DFT results

decomposition of adsorbed CHCHCHCCHCH to adsorbed CHCHCHC and adsorbed C2H2 on the Ru(10-11) surface; harmonic transition-state theory on optB88-vdW//rev-vdW-DF2 (remark: the same calculation in rev-vdW-DF2 missed its lab check on barriers); log10 k_fwd (s⁻¹) at 200 °C 5.3; log10 k_fwd (s⁻¹) at 300 °C 6.7; log10 k_fwd (s⁻¹) at 400 °C 7.6; lg(k_rev/s⁻¹) at 300 °C, site-normalised, unit coverages 1.3